{"formula": "Lu3H3I2ClBr3", "sg": "Cm, monoclinic", "xc": "rVV10", "theoretical smallest direct gap [eV]": 3.394}